When Si–N bond cleavage in the silicon nitride cluster model Si(NHSiH3)2(OH)-NHSiH3 by HF with H3PO4 in aqueous solution (explicit solvation by 3 extra waters, 1 molar etchant in preassociated form, associative channel) is calculated with ωB97M-V/SMD//B3LYP-D4 (remark: this method missed its lab check), the ΔG(IM2) relative to isolated reactants (adduct, T = 25 °C) is 5.6 kJ/mol.

When HF-induced splitting of SiF3-OSiH3 (SiO2 model cluster) at its Si–O bond under aqueous conditions (1 extra explicit H2O, 1 M etchant, associative mechanism) is calculated with LC-ωPBE-D3(BJ)/SMD//B3LYP-D4 (remark: this method missed its lab check; a structure keeps a stray imaginary mode), the ΔG(IM2) relative to isolated reactants (adduct, T = 25 °C) is 24.0 kJ/mol.